Simulation summary

Within BLYP+U, MgMnF4 [Cmmm] is found to have a m_e* of 0.53 mₑ.